DFT results

TiRhCu4 (space group F-43m), neutral Rh-site vacancy (V_Rh), 24-atom cell, from the pure elements by PET-OMat-S (machine-learned potential) => defect formation enthalpy ΔHf 2.24 eV
Sb6S4Te5 (space group Cm), sheet, 1 layer by LDA (remark: doubtful: it includes the strain energy of another functional's geometry) => ΔHf -0.12 eV atom⁻¹